1. B1 magnesium oxide, Fe_Mg, charge 0, spin 2, about C2h symmetry, nucleus: Mg with 6 O at 2.09 to 2.10 Å, 4.22 Å from the atom with the most spin, mean of 2 alike: r2SCAN on HSE06 geometries magnesium-25 quadrupole coupling constant eQV_zz/h -0.18 MHz, net spin within the atom's Voronoi cell 0.004 electrons